r2SCAN+rVV10 predicts that CsRbKTe3 (space group Amm2) has a ΔH_f of -1.01 eV per atom.
r2SCAN+rVV10 predicts that VOBr2 (space group Imm2) has a net magnetization of 0.00 μB per atom.
HSE06 gives KRe3O2N4 (space group Amm2) a calculated bandgap of 1.11 eV.
r2SCAN, of the electrons alone gives AlN2Cl3 (space group P6_3mc) an optical refractive index of 1.519 and a linear birefringence of 0.027.
r2SCAN gives Zr10Sn6Sb (space group P-31m) (nonmagnetic calculation) a ΔH_f of -0.70 eV per atom.
HSE06 predicts that RbK2Mg2F7 (space group I4/mmm) has a calculated bandgap of 8.99 eV.
HSE06 gives NbVS4Cl4 (space group C2) a calculated smallest direct band-gap energy E_g,dir of 2.28 eV.
r2SCAN predicts that KPO3 (space group Pbcm) has a net magnetization of 0.00 μB per atom.
r2SCAN+rVV10 gives Rb2MgSb4O12 (space group C2/m) a ρ of 4.60 g cm⁻³ and a cohesive energy E_c of 4.43 eV per atom.
PBE predicts that Cs2MoO4 (space group Fddd) has a calculated bandgap of 4.47 eV.
r2SCAN gives cubic SrHfO3 (space group Pm-3m) a ρ of 7.47 g cm⁻³, a decomposition energy (negative if stable) of 39 meV per atom and a cohesive energy E_c of 6.95 eV per atom. As measured, SrHfO3 (perovskite) has a density of 7.74 g/cm³ (from unit-cell volume).
r2SCAN gives Na3MgMnO5 (space group Cm) a largest local moment of 2.10 μB, a spontaneous magnetization of 0.21 T and an energy change from FM to the most stable non-FM ordering of 7 meV per magnetic atom.
r2SCAN predicts that CaCu2Ge2 (space group I4/mmm) has a volume per atom of 17.2 Å3/atom.
r2SCAN predicts that TiTa4As3P2 (space group P6_3/mmc) has a ΔH_f of -0.85 eV per atom.
r2SCAN gives CeCoIn5 (space group P4/mmm) a ρ of 7.98 g cm⁻³, a decomposition energy (negative if stable) of -3 meV per atom, a cohesive energy E_c of 3.29 eV per atom and a density of states at the Fermi level of 0.47 per eV per atom.
r2SCAN predicts that KRu2O5(OH) (space group Cc) has a volume per atom of 13.3 Å3/atom.
r2SCAN gives K2Sr2Mo3O12 (space group P1) a net magnetization of 0.00 μB per atom.
r2SCAN+rVV10 gives Cs2CuGaCl6 (space group R3m) a net magnetization of 0.00 μB per atom.
r2SCAN predicts that ScRu2Au3Zn4 (space group R-3m) has a ρ of 11.92 g cm⁻³, a decomposition energy (negative if stable) of 124 meV per atom, a cohesive energy E_c of 3.53 eV per atom and a density of states at the Fermi level of 0.45 per eV per atom.
r2SCAN predicts that K4V2O7 (space group P1) has a volume per atom of 17.4 Å3/atom.
r2SCAN+rVV10 predicts that NiIrPS3 (space group Pmn2_1) has a net magnetization of 0.00 μB per atom.
r2SCAN+U predicts that Cs3Mn2O5 (space group I213) has a ΔH_f of -1.62 eV per atom.
the RPA on formation and cohesion (on PBEsol's orbitals) gives LaPtSb (space group F-43m) an ACFDT-RPA formation energy of -1.22 eV per atom.
r2SCAN gives YBe2B2 (space group I4/mmm) a net magnetization of 0.00 μB per atom.